Ge2Si (C2/c), (001) surface, 12.9 Å film, hydrogen-capped / r²SCAN / ionization potential: 4.62 eV
SiGe(1 0 0) surface (Pmma), 9.9 Å film with H-terminated surfaces / HSE03 / ionization potential: 4.84 eV
Al4As3F3(0 1 0) surface (Cm), film 5.9 angstroms in thickness / PBE / ionization potential: 5.52 eV
HfZr2Se6 (C2/m), sheet, 2 layers / PBEsol / ionization potential: 5.50 eV